DFT results

Within SevenNet-l3i5 (machine-learned potential), Nb₃S₄ in No. 176 is found to have a ΔH_f of -1.11 eV/atom.